DFT results

| crystal | case | functional | remark | barrier to migrate 10 Å from its lowest site [eV] |
|---|---|---|---|---|
| interstitial Rh in amorphous Y2Si2O7 | charge 0, mean over cells | DD-PBE0 on r2SCAN geometries | not checked against measurements; a learned potential made the glass; a lower path may be missing | 1.46 |
| an extra Au atom in amorphous Si2N2O | charge 0, mean over cells | r2SCAN+rVV10 on r2SCAN geometries | not checked against measurements; a learned potential made the glass; charge or spin leaves the guest in some cells; a lower path may be missing | 2.40 |